formula	symmetry	case	theory	calculated E_gap [eV]
CsNO3	Pmmn, orthorhombic	ε_biax = +2% in the (100) plane	SOGGA	3.09
Y5RuAl4	P4/mmm, tetragonal	-	HSEsol	0.00
VSbO5	P4/nmm, tetragonal	-	MN12-SX	3.67
Li6S2Se	I4/mmm, tetragonal	ε_biax = -0.75% in the (001) plane	optB88-vdW	3.19
AgCd2AlTe4	I-42m	at 4.5 GPa	TASK	2.45
Rb4HCl2Br	P2/m, monoclinic	uniaxial strain ∥ [100]: +0.5%	B1WC	4.62
Al2GeSi	Cm, monoclinic	-	HSE	0.00
SO3	P6322, hexagonal	-	HSE	0.90